monoclinic K8Al2O7 [P2_1/c, #14]
functional: r²SCAN
formation energy from the elements: -1.97 eV per atom

trigonal DyLuZn2Ga2 [P3m1, #156]
functional: r²SCAN
formation energy from the elements: -0.65 eV per atom